{"compound": "CaH4Mg", "space_group": "I41md, #109", "method": "PET-OMat-S (machine-learned potential)", "remark": "doubtful: the cell and its end members may not have kept one structure", "mixing enthalpy with respect to P42/mnm MgH2 and P42/mnm CaH2 [meV per atom]": 16.07}